First-principles data

Formula; Space group; Case; Method; Remark; Result
MgAl2O4 in non-crystalline form; -; reaction Mg-O + HF → Mg-F + H-O of one molecule with one Mg-O bond, representative site with a 2.09 Å Mg–O bond, target Mg bound to 4 O, leaving O bound to 2 Al and 2 Mg inclined at 84°, 102° and 129° to the bond, post-reaction; r2SCAN+rVV10; "a learned potential made the glass; other bonds change too; the molecule falls apart with no barrier"; "Mg–O distance (attacked atom to leaving atom) 2.88 Å; r(Mg_attacked–F_molecule) 2.00 Å; F(molecule)–H(transferred) distance 3.23 Å; leaving O–transferred H separation 0.99 Å"
HNMe2 adsorbed on α-cristobalite SiO2(101) with 4.9 NH2 per nm²; -; non-dissociative adsorption, θ = 0.61 nm⁻²; r2SCAN+rVV10; the surface is metastable, as it has a lower form; d_min(H···N) for N-H···N hydrogen bonds donated by the surface 2.13 Å
a-In-Zn-O (cation ratio In:Zn = 1:3); -; "O atom (bonded to 1 In and 3 Zn; 3.87 Å from the defect) at interstitial H (charge -1; as H on metal; nearest metals Zn at 1.6 Å, Zn at 1.7 Å, Zn at 2.7 Å, In at 2.9 Å and Zn at 3.2 Å)"; HSE06 on r2SCAN geometries; "such values missed their lab check; a learned potential made the glass; usually not the lowest form at this charge; includes a lasting rearrangement of the glass"; ¹⁷O quadrupolar coupling constant C_Q 3.03 MHz
InAs; F-43m, cubic; Cu interstitial at the (111) coherent twin boundary, twinned by rotation, not reflection, net charge +1; r2SCAN; -; "net atomic charge of Cu from Bader analysis, lowest-energy site in the fault 0.18 e; nearest-neighbour distance of Cu at the lowest-energy site in the fault 2.477 Å; copper Bader net charge away from the fault (bulk-like site) 0.20 e; Cu nearest-neighbour distance far from the fault plane 2.484 Å"